1. Fe segregant at the Σ3 (112)[1-10] STGB in bcc Mo, most stable site, one solute atom per 0.73 nm²: r2SCAN meta-GGA shortest Fe-Mo distance from the solute 2.67 Å, Bader charge of the Fe solute -0.07 e, Hirshfeld magnetic moment of the Fe solute 2.71 μB, Voronoi volume of the Fe solute 15.5 Å³